compound & symmetry & case & method & remark & bulk modulus [GPa] & experiment \\
\hline
B2 cobalt aluminide & - & - & r2SCAN & doubtful & 199 & bulk modulus = 162 GPa (CsCl type) \\
SrSbO3 & C2/m & - & PBEsol & - & 137 & - \\
BaIn2O4 & R-3m & - & vdW-DF2 & - & 77 & - \\
PtZn2Cu4 & R3m & - & PET-OMat-S (machine-learned potential) & - & 128 & - \\
Nb2Ga & I4/mmm & on the lattice of Nb2Sn & PET-MAD-S 1.6 (machine-learned potential) & - & 96 & - \\
Ba4Fe & Pm-3m & - & PBEsol & - & 8 & - \\
Ba2TiO3F2 & P4/nmm & - & SevenNet-l3i5 (machine-learned potential) & - & 82 & - \\
Co2Cu5Ni5 & C2/m & - & EAM (force field) & - & 156 & - \\
ordered Hg0.75Zn0.25S & Amm2 & - & Stillinger-Weber (force field) & - & 69 & - \\
SrMgSi4 & P6/mmm & - & PBEsol & - & 58 & - \\
La2CoIr3B4C2 & P4_2/nnm & - & MACE-MPA-0 (machine-learned potential) & - & 177 & - \\
La2YIn3Te6 & C2/m & - & PBEsol & - & 32 & - \\
AuPTe2 & Pm & - & rev-vdW-DF2 & - & 23 & - \\
Ca2CoNi3 & C2/m & - & PET-OMat-S (machine-learned potential) & - & 90 & - \\
Cs2H2Te & C2/c & - & PET-OMat-S (machine-learned potential) & - & 12 & - \\
Ag2CdSnSe2Te2 & C2 & - & r2SCAN & - & 45 & - \\